- MgRuIn2 in Cmcm, Fe substituting for Ru, 1 in 6: MACE-MPA-0 (machine-learned potential) ΔE_sub 0.82 eV
- Zn7S4Te3 in R3m, neutral Zn vacancy (site 3 of 7), 42-atom cell, from the pure elements: HSE06 (remark: doubtful: it includes the strain energy of another functional's geometry) defect formation energy 4.56 eV
- InAl9Sb10 in P1: HISS calculated largest gap near EF 1.868 eV, calculated E_gap (HOMO-LUMO) 1.868 eV
- rhombohedral BaHf4S8 in R-3m, neutral point defect V_{S} (site 2 of 2), 26-atom supercell: r²SCAN average outward displacement of the defect's nearest neighbors -0.039 Å, largest atomic shift in the host crystal 0.216 Å
- tetragonal La2Pd4Ge3As in P4mm: r2SCAN+SOC electronic density of states near the Fermi level (within about 0.4 eV) 0.482 states/eV per atom
- cubic NpTe (neptunium monotelluride) in Fm-3m, point defect Br_{Te}, substituted fraction x = 1/16: LDA (remark: doubtful: it includes the strain energy of another functional's geometry) ΔE_sub -0.03 eV
- triclinic In5GaAl3As9 in P1, close dopant pair: r2SCAN0 calculated largest gap near EF 2.029 eV, calculated E_gap (HOMO-LUMO) 2.029 eV
- YbPd2Si2 in I4/mmm, neutral H interstitial, 25-atom cell, from the pure elements: PET-OMat-S (machine-learned potential) defect formation energy 0.56 eV